First-principles data

[rev-vdW-DF2] adlayer of iPr-amd on Al/Cu-terminated η2-CuAl(001) (axes b < c < a), 1.48 nm² cell, iPr-amd: N,N'-diisopropylacetamidinate (remark: not checked against measurements; at best metastable in rev-vdW-DF2; may be far too high, as forms that rebuild the surface were set aside): E_f/adsorbate (mean) at 2.7 per nm², gas references CH4, NH3 and H2 = 6.53 eV
[r²SCAN] monoclinic HfO2, In_Hf-H_i complex, spin-polarized, total moment 1 μB at charge state -1 and 0 μB at charge state -2, not the lowest-energy structure but a metastable one at charge state -1 (remark: one charge is never the lowest (negative U); the pair isn't bound at some charges): mass-weighted lattice relaxation ΔQ between the -1 and -2 charge states = 3.64 amu^½ Å, ΔR_max between charge states -1 and -2 = 0.51 Å